Calculated properties

Calculations on orthorhombic K2Li4BiAs (Pmm2, #25) with PBEsol yield a hole mass (harmonic mean over directions) of 0.202 m_e, a shear modulus (Hill average) of 11.51 GPa, a Young's modulus (Hill average) of 28.54 GPa, a highest zone-centre vibration of the computed cell of 422.4 cm⁻¹, an energy of mixing from KLi2Bi and KLi2As in the Pmmn structure of 11.19 meV/atom and a Poisson's ratio (Hill average) of 0.239. Calculations on monoclinic ordered Ga2Te2.5S0.5 (Cm, #8) with WC yield a hole mass (harmonic mean over directions) of 0.281 m_e. With PBEsol, we obtain for tetragonal B7N5P2 (I-4m2, #119) (remark: doubtful) a hole mass (harmonic mean over directions) of 0.422 m_e. With r²SCAN, we obtain for monoclinic MgCdZnS3 (Cm, #8) a hole mass (harmonic mean over directions) of 0.537 m_e. Calculations on monoclinic GeBiF5 (C2/c, #15) with PBEsol yield a hole mass (harmonic mean over directions) of 0.726 m_e, a shear modulus (Hill average) of 9.39 GPa, a Young's modulus (Hill average) of 24.83 GPa, a Poisson's ratio (Hill average) of 0.322 and a longitudinal speed of sound in a polycrystal of 2.788 km/s. With WC+SOC, we obtain for trigonal NaScS2 (P-3m1, #164) a hole mass (harmonic mean over directions) of 0.494 m_e. Calculations on tetragonal BaSrLa4Cd2O10 (I422, #97) with r²SCAN (remark: doubtful) yield a hole mass (harmonic mean over directions) of 1.250 m_e. With LDA, we obtain for rhombohedral Cd2Sc2O5 (R3m, #160) a hole mass (harmonic mean over directions) of 0.845 m_e. Calculations on In3AlGa2P5Bi (Cm) with HSE06 yield a hole mass (harmonic mean over directions) of 0.148 m_e and an energy of mixing from In3Al3P5Bi and In3Ga3P5Bi in the Cm structure of -9.360 meV/atom. Calculations on NaLiMgS2 (P3m1) with PBEsol (remark: doubtful) yield a hole mass (harmonic mean over directions) of 1.000 m_e. Calculations on tetragonal AgZn2AlS4 (I-42m, #121) with MGGAC (remark: doubtful) yield a hole mass (harmonic mean over directions) of 0.973 m_e. With EV93, we obtain for rhombohedral CdLa2SiO6 (R-3, #148) (remark: doubtful) a hole mass (harmonic mean over directions) of 2.124 m_e. Calculations on orthorhombic MgSbAs (I2_12_12_1, #24) with PBEsol yield a hole mass (harmonic mean over directions) of 0.258 m_e, a shear modulus (Hill average) of 14.50 GPa, a Young's modulus (Hill average) of 37.89 GPa, a highest zone-centre vibration of the computed cell of 280.4 cm⁻¹, an energy of mixing from MgAs2 and MgSb2 in the I4122 structure of -1.608 meV/atom and a Poisson's ratio (Hill average) of 0.307. With r2SCAN+D3(BJ), we obtain for NaH2I (Pmmn) (remark: doubtful) a hole mass (harmonic mean over directions) of 1.290 m_e. With LDA, we obtain for cubic InTaF6 (Fm-3m, #225) a hole mass (harmonic mean over directions) of 0.957 m_e, an elastic constant C11 of 44.22 GPa, an elastic constant C12 of 7.59 GPa and an elastic constant C44 of 0.25 GPa. With r2SCAN+D3(BJ), we obtain for rhombohedral RaAlInBr6 (R3, #146) (remark: doubtful) a hole mass (harmonic mean over directions) of 2.167 m_e. With r²SCAN, we obtain for tetragonal BeCdSn2P4 (I-4, #82) a hole mass (harmonic mean over directions) of 0.212 m_e. With HSE03, we obtain for monoclinic AlGa3PAsSb2 (Pm, #6) a hole mass (harmonic mean over directions) of 0.134 m_e and an energy of mixing from Ga4PAsSb2 and Al4PAsSb2 in the Amm2 structure of 2.013 meV/atom. With PBEsol, we obtain for Mg2PtO4 (Pbam) (remark: doubtful) a hole mass (harmonic mean over directions) of 2.968 m_e. With PBEsol, we obtain for orthorhombic BeHgZnSe3 (Imm2, #44) a hole mass (harmonic mean over directions) of 0.181 m_e, a shear modulus (Hill average) of 26.55 GPa, a Young's modulus (Hill average) of 69.97 GPa, a Poisson's ratio (Hill average) of 0.318 and a longitudinal speed of sound in a polycrystal of 3.956 km/s. With r2SCAN+rVV10, we obtain for tetragonal Ba2HFI2 (P-4m2, #115) (remark: doubtful) a hole mass (harmonic mean over directions) of 1.828 m_e. Calculations on trigonal NaLi2LaBi2 (P-3m1, #164) with PBEsol (remark: doubtful: the gap is so narrow that the bands may be inverted) yield a hole mass (harmonic mean over directions) of 0.263 m_e. Calculations on cubic Ba2ScFeO6 (Fm-3m, #225) with r²SCAN (remark: not the ground state; doubtful) yield a hole mass (harmonic mean over directions) of 1.332 m_e. Calculations on monoclinic Ga4AlP2Sb3 (Cm, #8) with LDA yield a hole mass (harmonic mean over directions) of 0.083 m_e. Calculations on Ca3SbBr3 (Pm-3m) with r²SCAN yield a hole mass (harmonic mean over directions) of 0.371 m_e. Calculations on rhombohedral Ga2PbBr6 (R3, #146) with rVV10 yield a hole mass (harmonic mean over directions) of 1.132 m_e, a shear modulus (Hill average) of 5.85 GPa, a Young's modulus (Hill average) of 15.22 GPa, an elastic constant C11 of 23.82 GPa and an elastic constant C12 of 8.87 GPa. With r²SCAN, we obtain for monoclinic BaSrC2O6 (P2_1/m, #11) (remark: doubtful) a hole mass (harmonic mean over directions) of 2.908 m_e. Calculations on monoclinic CsTlIn2I4 (P2/m, #10) with r²SCAN (remark: doubtful) yield a hole mass (harmonic mean over directions) of 1.202 m_e. With r²SCAN, we obtain for triclinic MgZrPbO5 (P-1, #2) (remark: doubtful) a hole mass (harmonic mean over directions) of 2.332 m_e. Calculations on CaZn2TeO6 (R3) with r²SCAN yield a hole mass (harmonic mean over directions) of 3.458 m_e. With r2SCAN+D3(BJ)-ATM, we obtain for SrYAgSeTe2 (Cmcm) a hole mass (harmonic mean over directions) of 0.339 m_e. Calculations on orthorhombic SrPtH4 (Immm, #71) with r²SCAN yield a hole mass (harmonic mean over directions) of 0.488 m_e.